Calculated properties

With the RPA on a second structure type (on r2SCAN's orbitals), we obtain for chalcopyrite CdGeAs2 (I-42d) a random phase approximation (RPA) energy difference, α-NaFeO2-type minus given structure of 236 meV/atom and an absolute value of the energy difference ΔE with respect to the α-NaFeO2 structure type in the random-phase approximation of 236 meV/atom.
With the RPA on a second structure type (on r2SCAN's orbitals), we obtain for chalcopyrite AgInSe2 (I-42d, tetragonal) a random phase approximation (RPA) energy difference, α-NaFeO2-type minus given structure of 55 meV/atom and an absolute value of the energy difference ΔE with respect to the α-NaFeO2 structure type in the random-phase approximation of 55 meV/atom.
Calculations on tetragonal Ga2GeSe (I-42d, tetragonal) with the RPA on a second structure type (on r2SCAN's orbitals) yield a random phase approximation (RPA) energy difference, α-NaFeO2-type minus given structure of 298 meV/atom and an absolute value of the energy difference ΔE with respect to the α-NaFeO2 structure type in the random-phase approximation of 298 meV/atom.
Calculations on tetragonal BeGeAs2 (I-42d, tetragonal) with the RPA on a second structure type (on r2SCAN's orbitals) yield a random phase approximation (RPA) energy difference, α-NaFeO2-type minus given structure of 492 meV/atom and an absolute value of the energy difference ΔE with respect to the α-NaFeO2 structure type in the random-phase approximation of 492 meV/atom.
With the RPA on a second structure type (on r2SCAN's orbitals), we obtain for tetragonal MgGeAs2 (I-42d, tetragonal) a random phase approximation (RPA) energy difference, α-NaFeO2-type minus given structure of 259 meV/atom and an absolute value of the energy difference ΔE with respect to the α-NaFeO2 structure type in the random-phase approximation of 259 meV/atom.
Calculations on chalcopyrite MgSnAs2 (I-42d) with the RPA on a second structure type (on r2SCAN's orbitals) yield a random phase approximation (RPA) energy difference, α-NaFeO2-type minus given structure of 178 meV/atom and an absolute value of the energy difference ΔE with respect to the α-NaFeO2 structure type in the random-phase approximation of 178 meV/atom.
Calculations on chalcopyrite BeGeP2 with the RPA on a second structure type (on r2SCAN's orbitals) yield a random phase approximation (RPA) energy difference, α-NaFeO2-type minus given structure of 599 meV/atom and an absolute value of the energy difference ΔE with respect to the α-NaFeO2 structure type in the random-phase approximation of 599 meV/atom.
Calculations on tetragonal KGaTe2 (I-42d, tetragonal) with the RPA on a second structure type (on r2SCAN's orbitals) yield a random phase approximation (RPA) energy difference, α-NaFeO2-type minus given structure of 192 meV/atom and an absolute value of the energy difference ΔE with respect to the α-NaFeO2 structure type in the random-phase approximation of 192 meV/atom.